First-principles data

With r2SCAN molecular dynamics, we obtain for the recoil ejection of AlF from the surface of fluorinated α-Al2O3(1-102) with 8.2 terminal F and 8.2 bridging F per nm² (kick along the outward normal to the group AlF as a whole, which has 3 Al-O and 2 Al-F bonds to the surface and whose Al lies 1.57 Å below the highest atom, 1.22 nm² cell at 0 K, one trajectory after a recoil of 15.79 eV) a largest force drawing AlF back toward the surface of 4.56 eV/Å, an AlF height relative to its initial position at maximum force of 1.32 Å, an off-normal angle of the AlF trajectory as it gets clear of the surface of 7 °, a lateral kinetic energy of AlF as it clears the surface of 0.06 eV, an internal kinetic energy E_kin,int of AlF on clearing the surface of 0.03 eV and a kinetic energy of the substrate when the AlF group clears the surface of 1.78 eV.